C6F15P [No. 148] by r2SCAN+rVV10 -> average QTAIM charge of C 1.41 e, average QTAIM charge of P 1.38 e, average QTAIM charge of F -0.66 e
ordered Sr1.5Ca0.5Ge [No. 72] by r²SCAN -> effective mass of electrons 0.50 m_e